Computed values

r²SCAN+U gives MnWO3 (#148) a K/G of 3.27, a longitudinal elastic wave velocity (v_l) of 5.32 km/s, a shear wave velocity of 2.48 km/s, an average elastic wave velocity v_m of 2.79 km/s, a T_D of 366 K and a lower limit of lattice thermal conductivity of 1.1 W/(m·K).
r2SCAN meta-GGA predicts that RbTl2Rh3F12 (R-3m) has a K/G of 2.22, a longitudinal elastic wave velocity (v_l) of 3.03 km/s, a shear wave velocity of 1.60 km/s, an average elastic wave velocity v_m of 1.79 km/s, a T_D of 211 K and a lower limit of lattice thermal conductivity of 0.54 W/(m·K).
r2SCAN meta-GGA predicts that Sr5Zn5Ga2 (#12) (remark: metallic, and in good metals electrons carry most of the heat) has a K/G of 2.06, a longitudinal elastic wave velocity (v_l) of 3.25 km/s, a shear wave velocity of 1.77 km/s, an average elastic wave velocity v_m of 1.97 km/s, a T_D of 192 K and a lower limit of lattice thermal conductivity of 0.41 W/(m·K).
r2SCAN meta-GGA predicts that Sc3Mo2Si3 (#193) (remark: metallic, and in good metals electrons carry most of the heat) has a K/G of 1.54, a longitudinal elastic wave velocity (v_l) of 7.36 km/s, a shear wave velocity of 4.34 km/s, an average elastic wave velocity v_m of 4.81 km/s, a T_D of 558 K and a lower limit of lattice thermal conductivity of 1.4 W/(m·K).
r2SCAN meta-GGA gives NiIr (#141) (remark: metallic, and in good metals electrons carry most of the heat) a K/G of 2.06, a longitudinal elastic wave velocity (v_l) of 5.38 km/s, a shear wave velocity of 2.92 km/s, an average elastic wave velocity v_m of 3.26 km/s, a T_D of 419 K and a lower limit of lattice thermal conductivity of 1.2 W/(m·K).
r2SCAN meta-GGA gives LaCo6Ge4 (#187) (remark: metallic, and in good metals electrons carry most of the heat) a K/G of 1.57, a longitudinal elastic wave velocity (v_l) of 5.13 km/s, a shear wave velocity of 3.01 km/s, an average elastic wave velocity v_m of 3.34 km/s, a T_D of 413 K and a lower limit of lattice thermal conductivity of 1.1 W/(m·K).
r2SCAN meta-GGA predicts that PdInSn (#216) (remark: metallic, and in good metals electrons carry most of the heat) has a K/G of 3.01, a longitudinal elastic wave velocity (v_l) of 3.88 km/s, a shear wave velocity of 1.86 km/s, an average elastic wave velocity v_m of 2.09 km/s, a T_D of 222 K and a lower limit of lattice thermal conductivity of 0.54 W/(m·K).
r2SCAN meta-GGA predicts that Ba2Ag4Zn3In (P-4m2) (remark: metallic, and in good metals electrons carry most of the heat) has a K/G of 4.73, a longitudinal elastic wave velocity (v_l) of 3.05 km/s, a shear wave velocity of 1.24 km/s, an average elastic wave velocity v_m of 1.40 km/s, a T_D of 144 K and a lower limit of lattice thermal conductivity of 0.37 W/(m·K).
r2SCAN meta-GGA gives La2MnPt3Si4 (#115) (remark: metallic, and in good metals electrons carry most of the heat) a K/G of 2.06, a longitudinal elastic wave velocity (v_l) of 4.85 km/s, a shear wave velocity of 2.63 km/s, an average elastic wave velocity v_m of 2.93 km/s, a T_D of 331 K and a lower limit of lattice thermal conductivity of 0.81 W/(m·K).
r²SCAN+rVV10 predicts that MgTlSb (#62) has a K/G of 1.92, a longitudinal elastic wave velocity (v_l) of 3.04 km/s, a shear wave velocity of 1.68 km/s, an average elastic wave velocity v_m of 1.88 km/s, a T_D of 183 K and a lower limit of lattice thermal conductivity of 0.38 W/(m·K).
r²SCAN+U gives rutile cobalt(II) fluoride a K/G of 3.71, a longitudinal elastic wave velocity (v_l) of 5.86 km/s, a shear wave velocity of 2.61 km/s, an average elastic wave velocity v_m of 2.94 km/s, a T_D of 386 K and a lower limit of lattice thermal conductivity of 1.2 W/(m·K). In the lab, it shows a longitudinal speed of sound of 5.438 km/s (rutile, 298 K, isotropic Hill average from single-crystal elastic constants, resonance), a transverse speed of sound of 2.922 km/s (rutile, 298 K, isotropic Hill average from single-crystal elastic constants, resonance) and a Debye temperature of 422.5 K (rutile, 298 K, from elastic constants, from Hill average sound velocities at room temperature, ultrasonic pulse).
r2SCAN meta-GGA predicts that Ca3Si (#62) (remark: metallic, and in good metals electrons carry most of the heat) has a K/G of 1.52, a longitudinal elastic wave velocity (v_l) of 5.10 km/s, a shear wave velocity of 3.02 km/s, an average elastic wave velocity v_m of 3.34 km/s, a T_D of 314 K and a lower limit of lattice thermal conductivity of 0.62 W/(m·K).
r2SCAN meta-GGA gives MgPt4In3 (#139) (remark: metallic, and in good metals electrons carry most of the heat) a K/G of 4.21, a longitudinal elastic wave velocity (v_l) of 3.84 km/s, a shear wave velocity of 1.63 km/s, an average elastic wave velocity v_m of 1.84 km/s, a T_D of 213 K and a lower limit of lattice thermal conductivity of 0.59 W/(m·K).
r²SCAN+U predicts that Ca2CoReO6 (P21/c) has a K/G of 2.38, a longitudinal elastic wave velocity (v_l) of 6.25 km/s, a shear wave velocity of 3.24 km/s, an average elastic wave velocity v_m of 3.63 km/s, a T_D of 478 K and a lower limit of lattice thermal conductivity of 1.4 W/(m·K).
r2SCAN meta-GGA predicts that Mg5Cu4Ag (#123) (remark: metallic, and in good metals electrons carry most of the heat) has a K/G of 1.94, a longitudinal elastic wave velocity (v_l) of 5.00 km/s, a shear wave velocity of 2.77 km/s, an average elastic wave velocity v_m of 3.08 km/s, a T_D of 366 K and a lower limit of lattice thermal conductivity of 0.93 W/(m·K).
r²SCAN+rVV10 gives iodosyl trifluoride (IOF3) (#19) a K/G of 1.29, a longitudinal elastic wave velocity (v_l) of 2.88 km/s, a shear wave velocity of 1.78 km/s, an average elastic wave velocity v_m of 1.96 km/s, a T_D of 237 K and a lower limit of lattice thermal conductivity of 0.59 W/(m·K).